DFT results

## trigonal TiMo3S4Te4 in P3m1, under uniaxial strain of +1% in the [11-20] direction
rVV10 results
remark: without LO-TO splitting
highest optical phonon frequency at Γ: 398 cm-1

## tetragonal Mg2La2Pd in I4/mmm, (001) in-plane biaxial strain of +3%, no out-of-plane cell relaxation
HSEsol results
remark: without LO-TO splitting
highest optical phonon frequency at Γ: 203 cm-1

## cubic Sr3InO in Pm-3m, +2% isotropic strain within the (001) plane
hybrid DFT (HSE06) results
remark: without LO-TO splitting
highest optical phonon frequency at Γ: 273 cm-1

## GaBr2I in C2/m, at 4 GPa
rVV10 results
remark: without LO-TO splitting
highest optical phonon frequency at Γ: 296 cm-1

## monoclinic TlNaTeBr4Cl2 in C2
HSE12 results
remark: without LO-TO splitting
highest optical phonon frequency at Γ: 253 cm-1

## rhombohedral CsOsF6 in R-3
PET-OMat-S (machine-learned potential) results
remark: without LO-TO splitting
highest optical phonon frequency at Γ: 628 cm-1

## Ca2Ir in Fm-3m
DFT (PBEsol) results
remark: without LO-TO splitting
highest optical phonon frequency at Γ: 212 cm-1

## tetragonal ordered Cd0.75Zn0.25Se in I-42m
SevenNet-0 (machine-learned potential) results
remark: without LO-TO splitting
highest optical phonon frequency at Γ: 186 cm-1

## orthorhombic ordered Zn0.25Hg0.75S in Amm2
DFT (PBEsol) results
remark: without LO-TO splitting
highest optical phonon frequency at Γ: 310 cm-1

## tetragonal Li2ScBS4 in I-4, same cell size and shape as Li2AlBS4
DFT (r2SCAN) results
remark: without LO-TO splitting
highest optical phonon frequency at Γ: 631 cm-1

## rhombohedral Sr2SbCl in R-3m
PET-OMat-S (machine-learned potential) results
remark: without LO-TO splitting
highest optical phonon frequency at Γ: 131 cm-1

## rhombohedral ordered IrPTe0.75S0.25 in R3
HISS results
remark: without LO-TO splitting
highest optical phonon frequency at Γ: 436 cm-1